Calculated properties

missing O atom near the interface of amorphous Hf0.5Zr0.5O2 with amorphous SiO2, 1.2 Å into the amorphous Hf0.5Zr0.5O2 from interface 1, total charge 0, reaction: the O vacancy + H2 → 2 H on its cations; HISS + transition-state theory with a kT/h prefactor (remark: one path at one site in one model; may include a change elsewhere in the stack; not checked against measurements); log10(k_rev/s⁻¹) with zero-point energy correction at 125 °C: -13.7; log10(k_rev/s⁻¹) with zero-point energy correction at 400 °C: -2.6
CaF2 in Fm-3m, vacancy of Ca, net spin 0 μB at charge 0 and 1 μB at charge -1; DFT (r2SCAN) (remark: such energies were too low in their lab check); vertical photoluminescence energy for electron capture at charge 0: 3.44 eV; vertical hole photoionization energy of the defect in charge state 0: 4.59 eV
amorphous In-Zn oxide (In:Zn = 2:1), O atom (of those within 4 Å) whose 1s level changes most at an O vacancy (charge +2); LAK ΔSCF on r²SCAN geometries (remark: not checked against measurements; a learned potential made the glass; without the cell's charged background, about 0.2 eV higher per unit of positive charge; some sites aren't minima in HSE06; some sites include a lasting rearrangement of the glass); ΔEB(O 1s) averaged over the 9 sites with a first coordination shell of 3 In and 1 Zn, measured from the mean O value in the film without defects: 0.34 eV; O 1s XPS binding-energy shift from the element's average in the defect-free film (mean over the 12 sites 4-fold coordinated by In): 0.38 eV
ZB GaAs, interstitial Ni atom, in the lowest-energy configuration along its migration path; DFT-PBEsol (remark: the same calculation in r2SCAN missed its lab check); P_min (q = 0), lowest principal value of the elastic dipole tensor Pij (P > 0 for expansion): 2.2 eV; median of the three elastic dipole tensor eigenvalues for the defect with charge 0 (positive when the crystal tends to expand): 2.2 eV; largest principal value of the elastic dipole tensor in charge state 0 (positive for lattice expansion): 4.9 eV
bare TiN(100), ordered monolayer of the carboxylic acid C12H22O2 (R-COOH → RCOO* + ½ H2, R = undec-10-enyl), 3.2 molecules per nm², 2 per cell; BEEF-vdW on rev-vdW-DF2 geometries (remark: not checked against measurements); per-molecule reaction energy ΔEr (from the uncoated surface and gaseous reactant, ΔEr < 0 favorable): -2.71 eV; Φ_bare: 3.14 eV
bixbyite Sc2O3, complex formed by Zr substituting for Sc and Al substituting for Sc, lowest-energy configuration for each charge state; hybrid DFT (HSE06) (remark: not checked against measurements); ΔEf (q = +1, EF = E_VBM) at a hydrostatic volume change ΔV/V0 = -1.5%: -117 meV; ΔEf (q = +1, EF = E_VBM) at a hydrostatic volume change ΔV/V0 = +1.5%: 112 meV; formation energy relative to the unstrained crystal at -2% biaxial strain in the (001) plane, most stable orientation, defect charge +1, Fermi energy at the valence band edge: -110 meV; formation energy relative to the unstrained crystal at +2% biaxial strain in the (001) plane, most stable orientation, defect charge +1, Fermi energy at the valence band edge: 256 meV; formation enthalpy change of the defect in charge state +1 with uniaxial loading along [110] to -1% strain, preferred orientation, Fermi energy at the valence-band edge: -26 meV; formation enthalpy change of the defect in charge state +1 with uniaxial loading along [110] to +1% strain, preferred orientation, Fermi energy at the valence-band edge: 42 meV
C interstitial near the Al2O3/4H-SiC(0001) interface, C-face (000-1) 4H-SiC/a-Al2O3 interface 2, 4.4 Å into the Al2O3, 1 Al + 2 O bonds when charged +2, 3 Al + 1 O bonds when charged -2; hybrid DFT (HSE06) (remark: one site in one model; a metastable level; includes a wider rearrangement of the stack; not converged with the cell's size; this method missed its lab check; includes rebonding); configuration coordinate displacement ΔQ for the +1/0 transition: 22.3 amu^½ Å
NbN in P-6m2, F bound to the N vacancy, F adjacent to 6 Nb and 8 N; RPBE on rescaled r²SCAN geometries (remark: not checked against measurements); interstitial F–vacancy binding energy without zero-point correction (positive = attractive): 3.54 eV; F–vacancy binding energy (relative to interstitial F, positive for attraction, with r2SCAN ZPE correction): 3.58 eV